{"formula": "Al4IrPt3Y2", "sg": "P-4m2, no. 115", "case": "neutral aluminum vacancy (V_Al) (site 2 of 3), simulation box of 40 atoms", "xc": "DFT (LDA)", "DOS within ~0.4 eV of E_F [states/eV per atom]": 0.542}
{"formula": "F4NaV", "sg": "P21/c, no. 14", "case": "(001) slab, slab thickness = 7.3 Å", "xc": "HISS", "net magnetic moment μ [Bohr magnetons per atom]": 0.33}
{"formula": "GeTe4Zn2", "sg": "I-42m, no. 121", "case": "(101) slab, slab thickness = 5.3 Å", "xc": "WC", "conduction band minimum below the vacuum level [eV]": 3.82}
{"formula": "BaCF2MnO3", "sg": "P63/m, no. 176", "case": "neutral barium vacancy (V_Ba), simulation box of 48 atoms", "xc": "PBE0", "total magnetic moment per cell [μ_B]": 28}
{"formula": "Hf2S7SeZr2", "sg": "Cm, no. 8", "xc": "DFT (LDA)", "remark": "doubtful", "effective mass of electrons [m_e]": 0.56}
{"formula": "Cs2Se", "sg": "Fdd2, no. 43", "case": "(010) slab, slab thickness = 4.8 Å", "xc": "HISS", "conduction band minimum below the vacuum level [eV]": 0.84}
{"formula": "HfRuNiSi2", "sg": "I-4m2", "case": "(100) surface, 3.8 Å film", "xc": "TM", "work function φ [eV]": 4.39}
{"formula": "Ti4ZnGa11", "sg": "P4mm", "xc": "DFT-PBEsol", "bulk modulus [GPa]": 112}
{"formula": "Au2Zn2Al", "case": "(010) film, about 14 Å thick (on the ordered crystal's own axes), with Pd for the outermost Au", "xc": "DFT-PBEsol", "remark": "doubtful: the cells may differ in a second way, such as a distortion that only some of them made, so their differences needn't come from the stated change", "nearest-neighbor distance averaged over all atoms [Å]": 2.568, "thickness d from the bottommost to the topmost atom [Å]": 11.91, "shortest interatomic distance between a substituted site and the remainder of the film [Å]": 2.483}
{"formula": "S2Sc5", "sg": "C2/c, no. 15", "case": "(001) slab, slab thickness = 6.2 Å", "xc": "DFT-r2SCAN", "DOS within ~0.2 eV of E_F [states/eV per atom]": 1.235}
{"formula": "CaGaPt", "sg": "P-6m2, no. 187", "case": "(11-20) slab, slab thickness = 10.7 Å", "xc": "DFT-PBEsol", "DOS within ~0.2 eV of E_F [states/eV per atom]": 0.592}
{"formula": "Cu2FeSe4Si", "sg": "Fmm2, no. 42", "case": "neutral copper on the iron site (Cu_Fe), 32-atom supercell, elemental reference states", "xc": "DFT-r2SCAN", "energy of formation [eV]": 0.15}
{"formula": "AgAu2Mg4Rh", "sg": "R-3m, no. 166", "case": "(11-20) slab, slab thickness = 9.1 Å", "xc": "DFT-PBEsol", "γ_surf [J m-2]": 1.12}
{"formula": "Hf2TiC2", "sg": "C2/m", "xc": "vdW-DF3-opt1", "remark": "doubtful: it includes the strain energy of another functional's geometry", "formation energy [eV per atom]": -0.86}
{"formula": "TiIrCoAl", "sg": "P4mm", "case": "(110) surface, 6.4 Å film", "xc": "DFT-HSE06", "remark": "doubtful: it includes the strain energy of another functional's geometry", "γ_surf [J m-2]": 1.94}
{"formula": "CaNiSi3", "sg": "I4mm, no. 107", "case": "(100) slab, slab thickness = 6.1 Å", "xc": "DFT-PBEsol", "DOS within ~0.2 eV of E_F [states/eV per atom]": 0.516}
{"formula": "Al4Co5Cr", "sg": "P4/mmm, no. 123", "case": "(101) slab, slab thickness = 11.1 Å", "xc": "MACE-MPA-0 (machine-learned potential)", "γ_surf [J m-2]": 2.61}
{"formula": "PSb2Y3", "sg": "I4/mmm, no. 139", "case": "(100) slab, slab thickness = 6.3 Å", "xc": "WC", "DOS within ~0.2 eV of E_F [states/eV per atom]": 0.497}
{"formula": "V3Cr", "sg": "P4/mmm", "case": "Fe substituting for Cr, 1 in 8", "xc": "DFT (LDA)", "DOS within ~0.4 eV of E_F [states/eV per atom]": 1.310}
{"formula": "Y3Fe8Ni", "sg": "R-3m", "case": "neutral Y vacancy (20-fold site), 36-atom cell, from the pure elements", "xc": "r2SCAN+rVV10", "remark": "doubtful: it includes the strain energy of another functional's geometry", "energy of formation [eV]": 4.09}
{"formula": "Ni2Si2Zr", "sg": "I4/mmm, no. 139", "case": "lithium replacing silicon (Li_Si), 1 of 10 replaced", "xc": "BEEF-vdW", "substitution energy [eV]": 2.18}
{"formula": "AlCu2Ta", "sg": "P4mm, no. 99", "case": "(110) slab, slab thickness = 6.0 Å", "xc": "DFT-HSE06", "remark": "doubtful: it includes the strain energy of another functional's geometry", "γ_surf [J m-2]": 2.06}
{"formula": "Mg5Si3", "sg": "I4/mcm, no. 140", "case": "zinc replacing magnesium (Zn_Mg) (5-fold site), 1 of 40 replaced", "xc": "SevenNet-0 (machine-learned potential)", "remark": "doubtful: the cells may differ in a second way, such as a distortion that only some of them made, so their differences needn't come from the stated change", "substitution energy [eV]": 0.15}
{"formula": "Ag3Pd", "sg": "P63/mmc, no. 194", "xc": "HISS", "DOS within ~0.2 eV of E_F [states/eV per atom]": 0.219}
{"formula": "MnNSiY", "sg": "P4/nmm, no. 129", "xc": "DFT-PBEsol", "a [Å]": 3.605, "lattice parameter c [Å]": 8.397, "mass density [g cm⁻³]": 5.659, "nearest-neighbor distance averaged over all atoms [Å]": 2.027, "min. internuclear distance [Å]": 1.766}
{"formula": "Fe2GeMnN", "sg": "I4/mcm, no. 140", "case": "(100) slab, slab thickness = 5.1 Å", "xc": "DFT-PBEsol", "remark": "not the ground state", "γ_surf [J m-2]": 1.88}
{"formula": "CuIrTi4", "sg": "P4/mmm, no. 123", "case": "(110) slab, slab thickness = 4.2 Å", "xc": "DFT-PBEsol", "DOS within ~0.2 eV of E_F [states/eV per atom]": 1.686}
{"formula": "Li2N2U", "sg": "P-3m1, no. 164", "case": "neutral uranium vacancy (V_U), 30-atom supercell, elemental reference states", "xc": "DFT-HSE06", "remark": "doubtful: it includes the strain energy of another functional's geometry", "energy of formation [eV]": 2.52}
{"formula": "Pt5Sn2", "sg": "P4/mmm", "xc": "DFT-PBEsol", "formation energy [eV per atom]": -0.37}
{"formula": "In3Sn3Y10", "sg": "P-62m, no. 189", "case": "neutral yttrium vacancy (V_Y) (next to 3 In, 3 Sn and 2 Y), simulation box of 32 atoms", "xc": "HSE12", "DOS within ~0.4 eV of E_F [states/eV per atom]": 0.561}
{"formula": "Mg3Pd2RuSn3", "sg": "P-62m, no. 189", "case": "(10-10) slab, slab thickness = 6.6 Å", "xc": "DFT-HSE06", "theoretical energy band gap [eV]": 0.00}
{"formula": "Al2C4Ta5Ti", "sg": "P-3m1, no. 164", "case": "neutral tantalum on the aluminum site (Ta_Al), simulation box of 48 atoms", "xc": "r2SCAN+SOC", "DOS within ~0.4 eV of E_F [states/eV per atom]": 0.271}